* ZrCu7Al5 [Cm], neutral Al vacancy (next to 4 Al, 6 Cu and 2 Zr), 26-atom cell: r2SCAN-L D(E) averaged from about 0.4 eV below to about 0.4 eV above E_F 0.404 states/eV per atom
* MgCu4Bi [F-43m, no. 216], Sn on the Bi site, 1 out of 4: SG4 D(E) averaged from about 0.4 eV below to about 0.4 eV above E_F 0.297 states/eV per atom
* epsilon-TiO, La on the Ti site (6-fold site), 1 out of 18: LDA D(E) averaged from about 0.4 eV below to about 0.4 eV above E_F 0.187 states/eV per atom
* Co2Al5 [P63/mmc, no. 194], Mn on the Al site (next to 6 Al and 6 Co), 1 out of 20: r2SCAN D(E) averaged from about 0.4 eV below to about 0.4 eV above E_F 0.303 states/eV per atom, spin polarisation in the vicinity of the Fermi level 4.75 %, total magnetic moment per cell 3.987 Bohr magnetons, largest atomic spin magnetic moment 3.236 Bohr magnetons
* TiTaVNbO8 [Pmm2]: AM05 D(E) averaged from about 0.4 eV below to about 0.4 eV above E_F 0.401 states/eV per atom, spin polarisation in the vicinity of the Fermi level 29.55 %, largest atomic spin magnetic moment 1.242 Bohr magnetons
* Hf4IrPd [P4/mcc, no. 124]: PBEsol D(E) averaged from about 0.4 eV below to about 0.4 eV above E_F 1.112 states/eV per atom
* ordered Sn0.5Ge0.4Si0.1 [Cm, no. 8]: LDA D(E) averaged from about 0.4 eV below to about 0.4 eV above E_F 0.083 states/eV per atom
* CoNi2Si3 [P4/mmm, no. 123]: MVS D(E) averaged from about 0.4 eV below to about 0.4 eV above E_F 0.419 states/eV per atom
* Fe2PdMn3Ni9 [Imm2]: r2SCAN D(E) averaged from about 0.4 eV below to about 0.4 eV above E_F 0.604 states/eV per atom, spin polarisation in the vicinity of the Fermi level -48.17 %, largest atomic spin magnetic moment 3.737 Bohr magnetons, energy of mixing ΔE_mix (reference states: FeMnNi3 and PdMnNi3, both in space group Imm2) -6.651 meV atom⁻¹
* gamma-TiAl: HSE06 D(E) averaged from about 0.4 eV below to about 0.4 eV above E_F 0.587 states/eV per atom
* Ba2IrCuO6 [I4/m, no. 87], neutral H interstitial defect, supercell size: 30 atoms: r2SCAN (remark: not the ground state) D(E) averaged from about 0.4 eV below to about 0.4 eV above E_F 0.175 states/eV per atom, spin polarisation in the vicinity of the Fermi level -53.30 %, total magnetic moment per cell 11 Bohr magnetons, largest atomic spin magnetic moment 1.280 Bohr magnetons
* Y4PtSe2S [P2/m, no. 10], La on the Y site (next to 2 Pt, 1 S and 3 Se), 1 out of 16: PBEsol D(E) averaged from about 0.4 eV below to about 0.4 eV above E_F 0.533 states/eV per atom
* Rh2ZnSn4 [R-3m, no. 166]: AM05 D(E) averaged from about 0.4 eV below to about 0.4 eV above E_F 0.446 states/eV per atom
* Sc2GeTe [R-3m, no. 166], neutral O interstitial defect, supercell size: 28 atoms: LDA D(E) averaged from about 0.4 eV below to about 0.4 eV above E_F 0.263 states/eV per atom
* InGa3N3As [Cm, no. 8], Si on the N site (next to 3 Ga and 1 In), 1 out of 12: HSE06 D(E) averaged from about 0.4 eV below to about 0.4 eV above E_F 0.076 states/eV per atom
* Hf2TiSnS6Se2 [Cm, no. 8]: r2SCAN-L D(E) averaged from about 0.4 eV below to about 0.4 eV above E_F 0.162 states/eV per atom